{"compound": "MgBeSi2As3P", "space_group": "P1, no. 1", "method": "PBEsol", "E_mix (ref. MgBeSi2As4 and MgBeSi2P4, both I-4) [meV/atom]": 2.318, "mh* (harmonic average over directions) [mₑ]": 0.280, "G_VRH [GPa]": 40.02, "Hill-averaged Young's modulus [GPa]": 101.9, "maximum zone-centre phonon frequency ω_max of the modelled cell [1/cm]": 504.1, "polycrystalline Poisson's ratio ν (Hill average)": 0.273}